Calculated properties

Q: What does MACE-MPA-0 (machine-learned potential) give for Ti2WSn intermetallic (space group Cmcm, orthorhombic) (remark: without LO-TO splitting)?
A: The highest zone-center phonon is 263 cm-1.